Calculated properties

bare molybdenum(110), reaction MoO2Cl2 → MoOCl2* + O* at a full inhibitor layer of butanoic acid (bound by nPrCOOH → C4H7O* + O* + ½ H2; 3.9 per nm²), 1.54 nm² cell | optB88-vdW//r2SCAN+rVV10 (remark: not checked against measurements; a lower path may exist; the inhibitors move aside, over an unknown barrier; the top may be a constrained point on the way into the layer) | apparent activation energy relative to the separated reactants: -0.39 eV | ETS(inhibited) − ETS(uninhibited), each at its best site: 4.24 eV
gas-phase reaction Rh(dmap)3 + NH3 → Rh(NH2)(dmap)2 + Hdmap, dmap: 1-dimethylamino-2-propoxo | r2SCAN-D4//PBE0-D3(BJ) (remark: not checked against measurements) | molar enthalpy of reaction, Δ_rH_m, at 298 K: 68.1 kJ/mol
ZrO2:Ba (Pca2₁, 3.12% cation-site substitution, 1.56% of O sites vacant for charge balance), (001) film at +1% biaxial strain, one quasi-random Zr31BaO63 cell, uniform polarization reversal with the polar and spacer layers swapping roles | r2SCAN+rVV10 | volume per cation site (TS): 35.08 Å^3 | calculated energy band gap (at the transition state): 4.05 eV
GaAs (F-43m, no. 216), ordered alloy with B substituting for 1 of 8 Ga atoms, neutral Ga7BAs8 cell of symmetry F-43m, in tension along [111], other stresses relaxed | r2SCAN | E_strain at tensile strain ε = 1%: 1.0 meV/atom | E_strain at tensile strain ε = 2.5%: 6.1 meV/atom | E_strain at tensile strain ε = 5%: 23.3 meV/atom | E_strain at tensile strain ε = 7.5%: 50.0 meV/atom | E_strain at tensile strain ε = 8.8%: 65.8 meV/atom | E_strain at tensile strain ε = 10%: 82.0 meV/atom
gallium zinc oxide (amorphous, 1 Ga per 2 Zn), O atom (neighbours Zn at 1.90 Å (which has 3 O), Zn at 1.97 Å (4 O), Ga at 2.07 Å (4 O), Zn at 2.11 Å (4 O); 2.58 Å from the defect) at an O vacancy (charge +1; the missing O was bonded to 1 Ga and 3 Zn; nearest metals Ga at 2.0 Å, Zn at 2.1 Å, Zn at 2.3 Å, Zn at 2.4 Å and Zn at 3.5 Å) | LAK on r2SCAN geometries (remark: not checked against measurements; a learned potential made the glass; this form is never the stable one in HSE06) | A_iso(¹⁷O): -95.0 MHz | ¹⁷O HFC tensor principal value of least magnitude: -86.0 MHz | principal ¹⁷O HFCC (middle in magnitude): -86.0 MHz | ¹⁷O hyperfine tensor eigenvalue of greatest magnitude: -112 MHz
gaseous TiS⁺, doublet, cation of: titanium monosulfide | ωB97X-D3(BJ) | stockholder (Hirshfeld) charge on Ti: 1.09 e | stockholder (Hirshfeld) charge on S: -0.09 e | Hirshfeld spin population on the Ti atom: 1.23 | Hirshfeld spin population on the S atom: -0.23
CsCl-type RhIn, r2SCAN structure | LAK (remark: the lattice has imaginary phonons at 295 K in one or more functionals) | average carrier speed at the Fermi level: 7.38 ×10⁵ m/s
ZrO2:(Lu,Ta) in the polar Pca2₁ phase, on 6.25% and 6.25% of cation sites respectively, stress-free, one quasi-random Zr28Lu2Ta2O64 cell, uniform polarization reversal with the polar and spacer layers swapping roles | HSE06 on r2SCAN+rVV10 geometries (remark: the band's highest image may be no saddle; another path to the same state is lower) | calculated energy band gap (at the transition state): 5.82 eV
amorphous phase of In-Ga-Zn-O with 1:3:2 cation stoichiometry, O atom (neighbours Ga at 1.80 Å (which has 4 O), In at 2.05 Å (5 O), Zn at 2.18 Å (5 O); 2.7 Å from the defect) at interstitial H (charge -1; as H on metal; nearest metals Zn at 1.6 Å, Ga at 1.8 Å, Zn at 2.8 Å, Zn at 2.9 Å and Ga at 2.9 Å) | r2SCAN ΔSCF (remark: not checked against measurements; a learned potential made the glass; usually not the lowest form at this charge; without the cell's charged background, about 0.2 eV higher per unit of positive charge) | O 1s chemical shift in binding energy, referenced to the average of all O sites in the defect-free film: -0.72 eV
Mo(110)/amorphous Al2O3/Mo(110) stack, O atom (bonded to 1 Al at 1.81 Å and 3 Mo at 2.09 to 2.15 Å; 1.3 Å outside the electrode's outer plane) in a stack | r2SCAN ΔSCF (remark: atoms' shifts narrowly missed their lab check; one small model of the interface; the stack has a lower, rebuilt form; the shift's zero is unsure by a few tenths of an eV) | ΔBE(O 1s) vs. the mean in amorphous Al2O3 at 3–5.5 Å from the metal: -0.40 eV
CHCHCHCCH* decomposition to CHCHCH* + CHC* on an Si-terminated IrSi(011) slab with axes labelled so that b < a < c | RPBE//rev-vdW-DF2 | ETS − EIS, with the adsorbed reactant as initial state: 1.31 eV
Sc-doped layered hexagonal AlN (25% of cation sites, layers held flat), clamped to the wurtzite phase's (0001) plane at -1% biaxial strain, one quasi-random Al36Sc12N48 cell | HSE06 on r2SCAN+rVV10 geometries (remark: not checked against measurements) | top of the valence band relative to that in the wurtzite film after aligning at the anion sites: 1.64 eV | conduction band minimum relative to that of the wurtzite film, aligned at the anions: -0.54 eV
gaseous InH3(C2H4), name: (ethylene)trihydridoindium | ωB97M-V without VV10//ωB97X-D3(BJ) | permanent dipole moment (PDM): 2.30 D
CH3CH* → CH2CH* + H* on the Si-terminated Mo3Si(110) surface | RPBE//rev-vdW-DF2 (remark: not checked against measurements) | surface reaction energy ΔE, each adsorbate in its own cell: 0.42 eV
bare cubic TaN(100), distorted, surface Ta atom (bonded to 5 N, and to O of the adsorbate; 0.6 Å below the adsorbate-free surface's top heavy atom; one of 2 alike) beside reacted HCOOH (split into CHO2 (on Ta) and H (on N)), coverage 0.65 per nm² | RPBE ΔSCF on r2SCAN+rVV10 geometries (remark: its lab check passed, but had no case like this; the thin slab distorts; the surface is metastable, as it has a lower form; the slab is probably too thin, so it may be 0.4 eV off; its calibration, in a metal, may not carry over; other products may be lower) | Fermi-referenced Ta 4f7/2 XPS binding energy calibrated to a single measured peak: 23.91 eV
the gas-phase dissociative electron attachment e⁻ + Ti(SiH3)Cl3 → Ti(SiH3)Cl2⁻ + Cl | r2SCAN-D4//ωB97X-D3(BJ) (remark: not checked against measurements) | reaction threshold energy from thermochemistry at 0 K: 2.41 eV
gaseous trimethyl(pyrrolidino)silane (SiMe3(NC4H8)), C atom (bonded to 3 H and Si; one of 3 alike), isolated molecule | HSE06 ΔSCF on r2SCAN+rVV10 geometries | C 1s XPS binding energy on the vacuum scale with single-line experimental calibration: 289.59 eV | XPS chemical shift of C 1s vs. C bonded to 4 H in CH4(g): -1.25 eV
clean TiN(100), reaction MoCl5 → MoCl4* + Cl* at a full inhibitor layer of acetylacetone (enol) (bound by Hacac → C5H7O2* + ½ H2; 3.4 per nm²), less one molecule per cell,, 1.78 nm² cell | rev-vdW-DF2//r2SCAN+rVV10 (remark: not checked against measurements) | energy of the adsorbed products relative to the separated reactants: -4.43 eV
amorphous In-Ga oxide (In:Ga = 2:1), O atom (bonded to 2 In and 2 Ga; 2.91 Å from the defect) at interstitial H (charge +1; as a hydroxyl; nearest metals Ga at 2.5 Å, Ga at 2.6 Å, Ga at 2.6 Å, In at 2.8 Å and In at 2.9 Å) | LAK on r2SCAN geometries (remark: such values missed their lab check; a learned potential made the glass) | nuclear quadrupole coupling constant C_Q of ¹⁷O: -2.22 MHz
gaseous RhMeF⁺, triplet, cation of: fluoro(methyl)rhodium | r2SCAN-D4//ωB97X-D3(BJ) (remark: the singlet is spin-contaminated, so the true gap may differ much) | singlet energy relative to the triplet (without ZPE): 0.24 eV
gaseous CoI⁻, quartet, anion of: cobalt monoiodide | PBE0-D3(BJ)//ωB97X-D3(BJ) (remark: the doublet is spin-contaminated, so the true gap may differ much; a ground state's spin is unsure) | doublet–quartet electronic energy gap (ED − EQ): 0.33 eV
Co(iPr-dad)2 adsorbed on Co/Si-terminated CoSi(100), iPr-dad: 1,4-diisopropyl-1,4-diazabutadiene | optB88-vdW//rev-vdW-DF2 (remark: the same calculation in rev-vdW-DF2 missed its lab check; an adsorbed state has a lower form, perhaps behind a barrier) | adsorbate binding energy (negative = attractive): -2.29 eV | E_f (vs. Co(s), CH4(g), NH3(g), H2(g)): 13.34 eV
bare tungsten(110), reaction MoOCl4 → MoOCl3* + Cl* at a full inhibitor layer of 3-hexyne (bound by hexyne → C6H9* + ½ H2; 3.4 per nm²), 1.48 nm² cell | rev-vdW-DF2//r2SCAN+rVV10 (remark: not checked against measurements; a product has no bond to the surface, and might desorb) | energy of the adsorbed products relative to the separated reactants: -1.21 eV
gas-phase ion-pair formation e⁻ + SnMe3(SiH3) → SnMe3⁺ + SiH3⁻ + e⁻ | B2GP-PLYP-D3(BJ)//ωB97X-D3(BJ) (remark: not checked against measurements) | reaction threshold energy from thermochemistry at 0 K: 7.93 eV
reaction cyclo[CCCHCHCHCH]* → CCHCHCHCHC* on Si-terminated TiSi(210) (axes b < c < a) | optB88-vdW//rev-vdW-DF2 (remark: not checked against measurements) | surface reaction energy ΔE, each adsorbate in its own cell: -0.04 eV
Ge-H hydrolysis of GeH(GeH3)F-H by H2O (Ge cluster model, aqueous), 3 further explicit waters, in pure water, an alternative to the lowest path found, direct path with no adduct | r2SCAN-D4/SMD//B3LYP-D4 (remark: this method missed its lab check; ωB97M-V's barriers for Ge and SiGe are far above those from measured etch rates) | activation free energy at 25 °C (largest rise from the reactants or any earlier minimum): 121.0 kJ/mol
reaction Ni(PF3)4(g) + SiHCl3(g) + H2(g) → NiSi(s) + 4 PF3(g) + 3 HCl(g) | ωB97M(2) with measured sublimation enthalpies and rev-vdW-DF2's formation energy of the solid (remark: the same calculation in ωB97M-V missed its lab check) | 298 K reaction enthalpy: 4.92 eV
Si(110)-H surface (one H on each top Si atom) at an adsorbed HF coverage of 1.6 per nm², 1.25 nm² cell | r2SCAN+rVV10 (remark: a rebuilt layer, which a real surface needn't reach; from a provisional projection) | mean ICOHP per H-Si bond, added H with 1 Si neighbors: -6.18 eV | avg. H-Si bond order from ICOBI, added H on 1 Si: 0.93
clean (111) surface of rhodium, N atom (bonded to 2 C and Zr, and to Rh of the surface; one of 3 alike) of intact adsorbed Zr(NMe2)4, coverage 1.01 per nm² | r2SCAN ΔSCF on r2SCAN+rVV10 geometries (remark: its lab check passed, but had no case like this) | Fermi-referenced N 1s XPS binding energy calibrated to a single measured peak: 398.49 eV
Si-N cleavage reaction in the SiN_x wet etch by aqueous H3PO4 (model cluster Si(NH2)3-NHSi(OH)3), 3 further explicit waters, etchant at 1 mol/L, associative path | PBE0-D3(BJ)/SMD//B3LYP-D4 (remark: this method missed its lab check; the change with temperature is unreliable; probably overstates the barrier, as another protonated group would leave first; ωB97M-V's Si-N barriers are far below those from measured etch rates) | log10 of the pseudo-first-order Eyring rate constant per bond in s⁻¹ at 80 °C and 1 mol/L etchant: 5.9 | log10 of the pseudo-first-order Eyring rate constant per bond in s⁻¹ at 160 °C and 1 mol/L etchant: 6.9
gas-phase reaction GaMe2(acac) → GaMe2 + acac, acac: acetylacetonato | a collision-limit estimate on PBE0-D3(BJ) (remark: not checked against measurements) | log10(k∞,max/s⁻¹) at 200 °C: -28.2 | log10(k∞,max/s⁻¹) at 300 °C: -19.7 | log10(k∞,max/s⁻¹) at 400 °C: -13.7
gaseous ScCp, name: (cyclopentadienyl)scandium | ωB97X-D3(BJ) | min. Sc-C distance (centre to ligand): 2.401 Å | longest Sc(center)–C(ligand) distance: 2.482 Å